formula; symmetry; system; method; remark; lowest resonance frequency in phonon scattering from the phase shifts, including broad resonances [THz]
beta-SiC; -; K incorporated on the C sublattice (K_C), net charge +3 e; PBEsol (partly with r2SCAN force constants) + T-matrix; "not checked against measurements; the defect's scattering is probably a little low; a charged defect's resonance can depend on the cell's size; from a small supercell, whose images affect the defect strongly"; 3.0
ZnInGaO4; R3m; Co incorporated on the In sublattice (Co_In), ordered host, defect in charge state 0; HSE06 (partly with r2SCAN force constants) + T-matrix; "not checked against measurements; the real, disordered material conducts heat much less well"; 4.2